amorphous In₀.₅₆Sn₀.₃₇Ge₀.₀₇O₁.₇₂ by r2SCAN+rVV10 (remark: a learned potential made the glass) → optical dielectric constant 4.34, static dielectric constant κ 14.8
amorphous O₀.₅₇₁₄Al₀.₂₈₅₇Mg₀.₁₄₂₉, missing O atom by DFT-HSE06 (remark: this method missed its lab check; a learned potential made the glass; only 3 of 6 sites gave a value; often inside a band) → spread (1σ) across sites of the vertical defect level above Ev for charge -1 to -2 0.25 eV